First-principles data

We ran r2SCAN on r2SCAN+rVV10 geometries on a surface Si atom (bonded to Cl and 2 Si, and to C of the adsorbate; 1.8 Å below the adsorbate-free surface's top heavy atom) beside reacted butanal (inserted into a surface Si-Si bond) on Cl–Si(100)(2×1) with one Si–Cl bond per dimer atom (adsorption density 0.85 nm⁻²) (remark: other products may be lower) and found that its Bader charge of Si (ground state) is 1.38 e and its Bader charge of Si (with the core hole, counting its charge) is 0.18 e. We ran r2SCAN on r2SCAN+rVV10 geometries on a Si atom (in C2H6Si; bonded to 2 C, and to 2 O of the surface) of the adsorbed product of the step O-H* + O-SiMe2(NMe2)* → (O)2SiMe2* + HNMe2 (earlier: SiMe2(NMe2)2 binds at O-H and loses NMe2 as HNMe2) on amorphous SiO2 surface with OH at an areal density of 4.1 nm⁻² (adsorption density 0.69 nm⁻²) (remark: one small patch, and a learned potential made the glass; the surface is metastable, as it has a lower form; the product may have lower forms) and found that its Bader charge of Si (ground state) is 3.00 e, its Bader charge of Si (with the core hole, counting its charge) is 2.57 e and its adsorbate's gain of Bader electrons with the core hole (which overstates the charge transfer) is 0.38. We ran r²SCAN on antimony incorporated on the nitrogen sublattice (Sb_N) in β-silicon nitride (charge -2, on the N site with 3 Si at 1.73 to 1.74 Å, atom: Si with 2 N at 1.74 to 1.80 Å, 1 Sb at 2.37 Å and 1 Si at 2.43 Å, 1.6 Å from the defect) and found that its Bader charge of Si (ground state) is 1.46 e and its change in the Bader charge of Si (from the perfect crystal) is -1.62 e. We ran r²SCAN on a silicon self-interstitial (Si_i) in zinc-blende Si0.5Ge0.5 (ordered alloy, charge state 0) (remark: leaves out electrons in basins with no nucleus) and found that its Bader charge of Si (one atom 3.2 Å from the defect's centre) is 0.38 e, its Bader charge of Si (one atom 3.5 Å from the defect's centre) is 0.33 e, its Bader charge of Si (mean over 2 atoms 3.8 Å from the defect's centre) is 0.40 e, its Bader charge of Si (one atom 4.1 Å from the defect's centre) is 0.34 e, its Bader charge of Si (one atom 4.2 Å from the defect's centre) is 0.34 e and its Bader charge of Ge (one atom 4.2 Å from the defect's centre) is -0.33 e. We ran r2SCAN on r2SCAN+rVV10 geometries on a Si atom (in C3H7Cl2Si; bonded to C and 2 Cl, and to O of the surface) of reacted Si(nPr)Cl3 (split into C3H7Cl2Si (on O) and Cl (with no bond to the surface)) on amorphous Al2O3 surface with OH at an areal density of 7.2 nm⁻² (adsorption density 0.90 nm⁻²) (remark: one small patch, and a learned potential made the glass; the surface is metastable, as it has a lower form; other products may be lower) and found that its Bader charge of Si (ground state) is 2.92 e, its Bader charge of Si (with the core hole, counting its charge) is 2.36 e and its adsorbate's gain of Bader electrons with the core hole (which overstates the charge transfer) is 0.20. When RuSi (ruthenium monosilicide) [Pm-3m, no. 221] is calculated with r²SCAN, the Bader charge of Si (on the site beside 8 Ru and 6 Si) is 0.82 e and the Bader charge of Ru (on the site beside 8 Si and 6 Ru) is -0.82 e. We ran r²SCAN on a silicon self-interstitial (Si_i) in 4H-silicon carbide (4H polytype, charge -2, on the Si site with 4 C at 1.88 to 1.89 Å, atom: Si with 2 C at 1.83 to 1.90 Å and 4 Si at 2.03 to 2.56 Å, part of the defect) (remark: leaves out electrons in basins with no nucleus) and found that its Bader charge of Si (ground state) is 1.52 e. When a surface Si atom (bonded to 2 Si and 3 Ti, and to O and C of the adsorbate; level with the adsorbate-free surface's top heavy atom) beside intact adsorbed CoCp(CO)2 on TiSi2(001) (Strukturbericht C54, clean surface) (adsorption density 0.64 nm⁻²) is calculated with r2SCAN on r2SCAN+rVV10 geometries (remark: the thin slab distorts; the surface is metastable, as it has a lower form; at best metastable, as a reacted form is lower; a bond of the surface opens), the Bader charge of Si (ground state) is 0.43 e and the Bader charge of Si (with the core hole, counting its charge) is -0.14 e.